Simulation summary

Sb3AsAg4Se8 (space group R-3m) by LDA (remark: doubtful: it includes the strain energy of another functional's geometry) -> energy of mixing ΔE_mix (reference states: SbAgSe2 and AsAgSe2, both in space group R-3m) 7.685 meV atom⁻¹